Formula	Symmetry	Case	Theory	Result
MgAg₂SnTe₄	I4̄	Cu at the Ag position (site 2 of 2), 1 in 8	PET-OMat-S (machine-learned potential)	energy of substitution 0.20 eV
Pb4CdS5	I4/m	(001) surface, 11.7 Å film	HSE06	calculated electronic band gap 2.16 eV
Ti₄TaMn	C2/m	-	PET-OMat-S (machine-learned potential)	volume per atom 16.0 A^3/atom
LaIrAl3	I4mm	-	r²SCAN	density of states within about 0.4 eV of the Fermi energy 0.568 states/eV per atom